non-crystalline InGaZnO$_{4}$ formed by cooling at 3 kelvin per picosecond, Ga atom (with a share of the trapped electrons; neighbours O at 1.86, 1.92 and 1.99 Å; nearest metal In at 2.73 Å; 1.74 Å from the defect) at an O vacancy holding one H (charge -1; as H on metal; the missing O was bonded to 2 In and 1 Ga; nearest metals Ga at 1.7 Å, In at 1.8 Å, In at 2.2 Å, Ga at 3.3 Å and Zn at 3.5 Å) by r2SCAN ΔSCF (remark: not checked against measurements; a learned potential made the glass; it may ionize in a larger cell; metals trap two of the electrons, and in HSE06 such forms are almost never as stable as charge +1; without the cell's charged background, about 0.2 eV higher per unit of positive charge) => Ga 2p core-level shift (CLS) from the mean Ga binding energy in the pristine film -0.80 eV